compound, space group, functional, remark, ratio of the lattice thermal conductivity in r2SCAN at 300 K in the best direction to that in the worst, lattice thermal conductivity in r2SCAN at 300 K in the worst direction [W/(m K)], mean lattice thermal conductivity at 300 K by the Boltzmann equation in r2SCAN [W/(m K)]
BeCrLa3S7, "P6_3, #173", Boltzmann equation in r²SCAN, without scattering by spins, 1.86, 1.93, 2.49